Calculated properties

compound; symmetry; functional; density of states at the Fermi level with spin-orbit coupling [per eV per atom]
LaPt2In; Amm2; DFT-r2SCAN; 0.31
CaNi5Sn; Pnma; DFT-r2SCAN; 0.82
Y4PdPt3; Pm; DFT-r2SCAN; 0.59
Cu2AuGa2; C2/m; DFT-r2SCAN; 0.29